Computed values

| Formula | Case | Method | Intrinsic atomic orbital charge on Cr [e] | Intrinsic atomic orbital charge on the ethanolamine ligand [e] | Mean intrinsic atomic orbital charge per water ligand [e] | Intrinsic atomic orbital charge on the hydroxide ligand [e] | Intrinsic atomic orbital charge on the most positive H [e] | Spin population on Cr |
|---|---|---|---|---|---|---|---|---|
| [Cr(C₂H₈NO)(OH)(H₂O)₄]³⁺ in aqueous solution | octahedral, quartet, ligand bound by 1 alcohol OH, protonated at amine N and coordinated alcohol O; ligand, in any protonation state: ethanolamine | ωB97M-V/SMD//B3LYP-D4 with no outer waters | 1.58 | 1.11 | 0.20 | -0.47 | 0.450 | 2.91 |